With GW (G0W0@r²SCAN), we obtain for InAl2AsSb2 (P3m1) a calculated E_gap of 0.63 eV.

Calculations on CsNa2LaCl6 (R3) with DD-RSH-CAM yield a calculated E_gap of 8.70 eV.

Calculations on Sn2ZrS2Se4 (P-3m1) with r2SCAN yield a calculated E_gap of 0.86 eV.

Calculations on W3MoSi8 (P4/mmm) with optB88-vdW yield a calculated E_gap of 0.00 eV.